formula & symmetry & functional & calculated band gap [eV] \\
\hline
trigonal KNaPaF6 & P-3, no. 147 & DFT-r2SCAN & 1.13 \\
SrPt3Ge & Cmcm & DFT-r2SCAN & 0.00 \\